At the r²SCAN with spin–orbit coupling level, potassium germanyl phosphate (KGeO(PO₄)) [Pna2₁] shows a SOC-induced valence-band spin splitting of 0.00 meV and a spin-splitting energy ΔE (CB) of 0.00 meV.
At the r²SCAN level, Ba₄SrIn₅Sn [P6̄m2] shows a real part of the dielectric function at 633 nm of -1.7 and a dielectric loss factor ε″ at 633 nm wavelength of 22.
At the r²SCAN level, Ti₄AuC₂ [Cmcm] shows an electronic density of states at the Fermi level N(E_F) of 0.50 per eV per atom.
At the r²SCAN+rVV10 level, Mg(HSO₄)₂·H₂O [P2₁/c] shows an electric field gradient V_zz at Mg of -0.183 ×10²¹ V/m², a η of the EFG at Mg of 0.44, a magnitude of the Mg quadrupole coupling constant of 0.881 MHz and a position of the highest-frequency peak in the magnesium NQR spectrum of 0.255 MHz.
At the r²SCAN level, Ba₂AgAu₃As₄ [P4̄m2] shows a dip position in the reflection spectrum of 500 nm and a reflectance R(λ_dip) of 36 %.
According to r²SCAN, calcium acetylide (CaC₂) [C2/m] has a mean net atomic charge of Ca from Bader analysis of 1.58 e and a mean net atomic charge of C from Bader analysis of -0.79 e.
At the r²SCAN level, Hf3AgC [Cmcm] shows a total DOS at the Fermi energy calculated with SOC of 0.50 per eV per atom.
At the r²SCAN shifted to the HSE06 gap level, C2S (Ca₂SiO₄) [P2₁/m] shows a direct absorption onset at α = 1 μm⁻¹ of 6.44 eV, a calculated energy difference ΔE (absorption onset minus band gap) of 0.45 eV, a direct absorption onset at α = 10 μm⁻¹ of 7.39 eV, an α_dir(589 nm) of 0.00 per μm and a maximum theoretical PV efficiency for a 0.5-micrometer-thick absorber (direct absorption only) of 0.0 %.
At the r²SCAN level, CuCoTe₄ [C2/m] shows a calculated band gap in the presence of spin-orbit coupling of 0.00 eV.
According to r²SCAN+U, BaLaBiFeO₆ [Cm] has a formation energy from the elements of -2.37 eV/atom.
According to r²SCAN, Heusler Fe₂VGe has a real part of the dielectric function at 633 nm of 12 and a dielectric loss factor ε″ at 633 nm wavelength of 26.
At the r²SCAN level, HfRuAl₅ [P4/mmm] shows a total DOS at the Fermi energy calculated with SOC of 0.35 per eV per atom and a cohesive energy with SOC of 4.82 eV/atom.
According to r²SCAN, Sc₂Pt₅Zn [Pbam] has an interband imaginary permittivity ε″ at 0.5 eV of 15, an interband imaginary permittivity ε″ at 0.75 eV of 13, an interband imaginary permittivity ε″ at 1 eV of 21, an interband imaginary permittivity ε″ at 1.25 eV of 29, an interband imaginary permittivity ε″ at 1.5 eV of 33 and an interband imaginary permittivity ε″ at 2 eV of 43.
At the r²SCAN shifted to the HSE06 gap level, CaIn₂As₂O₇ [R32] shows a direct absorption onset at α = 1 μm⁻¹ of 4.34 eV, a calculated energy difference ΔE (absorption onset minus band gap) of 0.16 eV, a direct absorption onset at α = 10 μm⁻¹ of 4.51 eV, an α_dir(589 nm) of 0.00 per μm and a maximum theoretical PV efficiency for a 0.5-micrometer-thick absorber (direct absorption only) of 0.0 %.
According to r²SCAN+U, Sr4MnTaO8 [Cmmm] has a CBM effective mass of 1.60 m0.
At the r²SCAN level, Ni2VGe [P4/mmm] shows a formation energy from the elements of -0.23 eV/atom.